Computed values

We ran r²SCAN+U+rVV10 on CuAg₅Br₈ [I4̄, #82] and found that its average Bader volume of Ag is 19.3 Å³, its average Bader volume of Cu is 14.2 Å³ and its average Bader volume of Br is 30.9 Å³.

When LaAuAs [P3m1] is calculated with r²SCAN, the average Bader volume of La is 22.2 Å³, the average Bader volume of Au is 26.2 Å³ and the average Bader volume of As is 23.8 Å³.

We ran r²SCAN on K₂HgBr₂O₁₂N₂ [Pnnm, #58] and found that its average Bader volume of K is 19.3 Å³, its average Bader volume of Hg is 17.9 Å³, its average Bader volume of N is 5.5 Å³, its average Bader volume of Br is 15.9 Å³ and its average Bader volume of O is 15.6 Å³.

When Sn₃PdY₃Ge₂ [P6̄2m, #189] is calculated with r²SCAN, the average Bader volume of Y is 17.0 Å³, the average Bader volume of Pd is 21.1 Å³, the average Bader volume of Sn is 26.3 Å³ and the average Bader volume of Ge is 28.0 Å³.

We ran r²SCAN on Co2Mn3S8 [C2/m] and found that its average Bader volume of Co is 9.2 Å³, its average Bader volume of Mn is 9.7 Å³ and its average Bader volume of S is 22.8 Å³.

We ran r²SCAN on Ir₂MnZr₃ [Cmmm, #65] and found that its average Bader volume of Zr is 13.8 Å³, its average Bader volume of Mn is 17.4 Å³ and its average Bader volume of Ir is 24.5 Å³.

When PrPdIn2 [I4mm] is calculated with r²SCAN, the average Bader volume of Pr is 21.6 Å³, the average Bader volume of Pd is 23.1 Å³ and the average Bader volume of In is 24.1 Å³.

When Ga₂RhY [Cmcm, #63] is calculated with r²SCAN, the average Bader volume of Y is 15.2 Å³, the average Bader volume of Rh is 21.8 Å³ and the average Bader volume of Ga is 17.7 Å³.

When WK₂Br₄Cl₂ [C2/m, #12] is calculated with r²SCAN+U+rVV10, the average Bader volume of K is 22.1 Å³, the average Bader volume of W is 13.8 Å³, the average Bader volume of Br is 36.0 Å³ and the average Bader volume of Cl is 30.1 Å³.

We ran r²SCAN on Al₅Cu₂ [C2/c, #15] and found that its average Bader volume of Cu is 26.6 Å³ and its average Bader volume of Al is 10.6 Å³.

We ran r²SCAN+rVV10 on HoPSe₄ [P1̄, #2] and found that its average Bader volume of Ho is 16.2 Å³, its average Bader volume of P is 14.5 Å³ and its average Bader volume of Se is 32.3 Å³.

When Au₅CaBaSi₂ [P4/mmm, #123] is calculated with r²SCAN, the average Bader volume of Ba is 27.6 Å³, the average Bader volume of Ca is 13.6 Å³, the average Bader volume of Au is 30.1 Å³ and the average Bader volume of Si is 13.3 Å³.